First-principles data

Formula	Space group	System	Theory	Remark	Result
monoclinic zirconium oxide	#14	defect pair of Y incorporated on the Zr sublattice and Mg incorporated on the Zr sublattice, charge 0, spin 1/2, about C1 symmetry, nucleus: Zr with 7 O at 2.11 to 2.28 Å, 3.12 Å from the atom with the most spin	HSE06	the isotropic part lacks core polarization	⁹¹Zr anisotropic hyperfine coupling constant b (A∥ = a + 2b) -0.51 MHz
the gas-phase dissociative ionization e⁻ + S(OiPr)2 → S(OiPr)⁺ + OiPr + 2 e⁻	-	-	CCSD(T)//ωB97X-D3(BJ)	not checked against measurements	0 K thermochemical threshold energy 11.32 eV